Within HSE06, Ag on Si's site in beta-Si3N4 (P63/m) (net spin 1 μB at charge -2 and 0 μB at charge -3) (remark: such energies were too low in their lab check) is found to have a vertical emission energy for radiative electron capture at charge state -2 of 1.92 eV, a vertical photoionisation energy for electron release from charge state -3 of 3.24 eV, a photon energy of vertical emission on hole capture at charge -3, if radiative of 2.53 eV and a vertical photoionisation energy for hole release from charge state -2 of 3.85 eV.
An interstitial silver atom (Agᵢ) in m-HfO₂ (total magnetization (μB): 1 for q = 0, 0 for q = -1) was studied in HSE06 (remark: one charge is never the lowest (negative U); the host also self-traps holes; such energies were too low in their lab check), where its photon energy of vertical emission on hole capture at charge -1, if radiative equals 3.17 eV and its vertical photoionisation energy for hole release from charge state 0 equals 5.66 eV.